Calculations on SnNi$_5$ in Cmmm with HISS (remark: doubtful: the cell isn't fully relaxed) yield a magnetic moment of 0.75 μB/atom.
With HISS, we obtain for TiBaAs$_2$ in P6$_3$/mmc a calculated band gap of 0.00 eV.
Calculations on ordered Si$_{0.5}$Sn$_{0.5}$ in P6$_3$mc with GLLB-SC yield a calculated smallest direct gap of 0.748 eV.
Calculations on Ca3NBi in P63/mmc with evGW@r2SCAN yield a calculated band gap of 0.92 eV.
Calculations on Ni$_3$RuSi$_8$ in Pm$\bar{3}$m ((001) biaxial strain, ε = +0.8%) with GFN1-xTB (tight binding) yield an energy relative to the unstrained cell of 0.127 meV/atom and a mean in-plane stress, positive in tension of 0.189 GPa.
Calculations on Ba$_2$SeH$_2$ in P$\bar{3}$m1 with mBEEF yield a formation energy of -1.30 eV/atom.
With BEEF-vdW, we obtain for MgRbSbI$_6$ in P312 (at 6 GPa) a calculated smallest direct gap of 2.281 eV.
With r2SCANh, we obtain for LiYS2 in I41/amd a calculated band gap of 3.01 eV.
Calculations on Cd$_3$Mg$_3$Se$_5$Te in P3m1 (uniaxial strain ε = -0.8% along [0001]) with DFT-LDA yield a uniaxial stress, positive in tension of -0.494 GPa.
Calculations on AlKC$_2$O$_6$ in R$\bar{3}$ with DFT-LDA yield a volume of 10.8 Å³/atom.
Calculations on VTl$_3$SeS$_3$ in R3m with PBEsol+DMFT yield a calculated band gap of 1.57 eV.
With HISS, we obtain for MgCd2Be2Te5 in I-4m2 an electron effective mass of 0.23 m_e.
Calculations on PbSnSSe in R-3m (-3% biaxial strain in the (0001) plane) with r²SCAN (remark: without LO-TO splitting) yield a highest zone-center phonon of 233 cm-1.
Calculations on Ga$_2$Ru in P4/mmm with PET-OMat-S (machine-learned potential) yield a bulk modulus of 118 GPa.
Calculations on NiPdGeSi in Pmc2$_1$ with SevenNet-0 (machine-learned potential) (remark: doubtful: it relaxed to a cell whose proportions differ from the given one's by over 8%) yield a bulk modulus of 140 GPa.
Calculations on GaSrB$_2$O$_6$ in R$\bar{3}$ with GGA-PBEsol yield a density of states within about 0.2 eV of the Fermi level of 0.704 states/eV per atom.
With r2SCAN-L, we obtain for LiAg2Si in Fm-3m a formation energy of -0.03 eV/atom.
With PET-OMat-S (machine-learned potential), we obtain for ZnCu$_2$GeSe$_3$Te in Cm a lowest optical phonon at the zone centre (negative if imaginary) of 55.55 cm⁻¹.
With HSE, we obtain for FeSr$_2$O$_2$F$_2$ in I4/mmm (uniaxial strain ε = -1.2% along [110]) a magnetic moment of 0.57 μB/atom.
Calculations on ordered NaMg$_{0.5}$Hg$_{0.5}$F$_3$ in R3 (+1% [1$\bar{1}$00] uniaxial strain, lateral dimensions fixed) with evGW0@r2SCAN yield a calculated smallest direct gap of 7.130 eV.
With r²SCAN, we obtain for W4TiN5 in P-6m2 a volume of 10.1 Å³/atom.
Calculations on ZnCuLaMg in F$\bar{4}$3m with rev-vdW-DF2 yield a density of states within about 0.2 eV of the Fermi level of 0.481 states/eV per atom and a mean Fermi velocity of 4.512 10⁵ m/s.
Calculations on CdZnSeTe in P3m1 (-3% biaxial strain in the (0001) plane) with GGA-PBEsol (remark: without LO-TO splitting) yield a highest zone-center phonon of 227 cm-1.
With PET-OMat-S (machine-learned potential), we obtain for InAg$_4$Sr in F$\bar{4}$3m a longitudinal speed of sound in a polycrystal of 3.211 km/s, a transverse speed of sound in a polycrystal of 1.600 km/s and an elastic Debye temperature of 190.2 K.